Simulation summary

FrO₄Rb₂Ta in I-42m, +2% biaxial strain parallel to (001) by DFT (r2SCAN) (remark: without LO-TO splitting) → top optical phonon 826 cm⁻¹
ethanedioic acid in P2₁/c, under 4 GPa by HSE06+D3(BJ) (remark: without LO-TO splitting) → top optical phonon 2901 cm⁻¹
AgCu₅ in P-6m2 by DFT-PBEsol → energy of formation 0.09 eV per atom
TiGeO4 in I-4m2, -1.2% biaxial strain in the (001) plane by DFT-PBEsol → lattice constant a 3.657 Å, lattice constant c 9.826 Å, density 4.662 g/cm³, mean distance to the nearest neighbour 1.894 Å, shortest distance from Ti to its first shell of neighbours 1.908 Å, longest distance from Ti to its first shell of neighbours 2.020 Å
CdMg₅Se₆ in Cm by optB88-vdW (remark: doubtful: it includes the strain energy of another functional's geometry) → energy of formation -1.23 eV per atom
BiCdCl₆In in P312 by PET-OMAD-S (machine-learned potential) → volume 30.9 Å³ per atom
Co₂NiP₆Si₃ in C2, -1.2% biaxial strain parallel to (010) by PBEsol+DMFT → largest lasting moment of a d shell in the paramagnet 0.262 μB, largest instantaneous moment of a d shell 1.413 μB, mass enhancement of the quasiparticles 1.332
SrMgAu2In2 in P-3m1 by hybrid DFT (HSE06) → lowest optical phonon at the zone centre (negative if imaginary) 41.82 cm⁻¹